{"formula": "Sc2TeS", "sg": "R3m", "xc": "r2SCAN", "remark": "only rough, in a semimetal", "intermediate principal plasma energy normalized to the largest": 1}
{"formula": "rhombohedral NaCuMo2N4", "sg": "R-3m, #166", "xc": "r2SCAN+rVV10", "intermediate principal plasma energy normalized to the largest": 1, "solar-weighted absorptance of a planar surface [%]": 65, "light transmittance τv of a layer of thickness 10 nm under daylight illumination [%]": 55, "localised surface plasmon Q factor (−ε1/ε2) for 633 nm light": 0.00, "power reflection coefficient at 633 nm [%]": 30, "reflectance difference between polarizations at 633 nm [points]": 3}